Calculated properties

Formula  Symmetry  System  Method  Energy of substitution [eV]
In4Ga2PAs5  P3m1  Sn substituting for As (site 2 of 5), 1 in 15  PBEsol  1.30